We ran PBE+D3(BJ) on a nanosheet of CuSnO2 (P4mm, No. 99) (4-layer) (remark: doubtful) and found that its near-Fermi-level density of states (DOS, window half-width ≈ 0.2 eV) is 0.382 states/eV per atom.